Computed values

crystal  case  functional  remark  result
the reaction CH3N(C)CHCH2N(CH2)CH2* → CH3N(C)CHCH2* + CH2NCH2* on Al/Co-terminated CoAl(110)  -  optB88-vdW//rev-vdW-DF2  not checked against measurements  surface reaction energy ΔE, each adsorbate in its own cell -0.64 eV
W (110), bare  reaction aniline → C6H6N* + H* (by C-H scission), surface cell area 1.13 nm²  optB88-vdW//r²SCAN+rVV10  not checked against measurements  E(adsorbed products) − E(separated reactants) -2.97 eV